Computed values

r2SCAN+U gives the (210) surface of AlWO4 (P21/c) an E_surf of 1.5 J/m².
r2SCAN meta-GGA predicts that MgCoGaO₄ (Imma) has a formation energy of -2.1 eV/atom.
r2SCAN meta-GGA gives AlHfO₃F (Pc) an atomic volume of 11 Å3/atom.
DFT (PBEsol) gives PdHf₂Te₂ (I4/mmm) a formation energy of -0.6 eV/atom.